Calculated properties

Compound  Case  Functional  Remark  Apparent activation energy along the proposed path, relative to the reactant in the gas phase [eV]
decomposition of surface-bound MoOCl4 to surface-bound MoOCl3 and Cl on Mo(110) with 6.2 coadsorbed O atoms per nm²  lateral cell area: 1.12 nm²  r2SCAN+rVV10//rev-vdW-DF2  the same calculation in rev-vdW-DF2 missed its lab check on clean surfaces' barriers; no saddle, as the path falls straight to the products  -5.50
reaction Ru(tmm)(CO)3* → Ru(tmm)(CO)2* + CO* on Ru(0001) precovered with 7.5 H per nm²  1.59 nm² cell, tmm: trimethylenemethane  optB88-vdW//rev-vdW-DF2  the same calculation in rev-vdW-DF2 missed its lab check on clean surfaces' barriers; no saddle, as the path falls straight to the products  -2.90